Computed values

Q: What does one-shot HSE06 on r2SCAN+rVV10 orbitals and geometries give for an isolated slab with 8 metal-atom layers built from bulk ferroelectric Pca21 HfO2 in the (011) orientation (c as the polar axis, uptake of 3 NH3 per surface in a 37 Å² cell) (remark: not checked against measurements)?
A: The energy of the crystal that it was cut from relative to the bulk monoclinic (P21/c) phase is 71.9 meV per cation.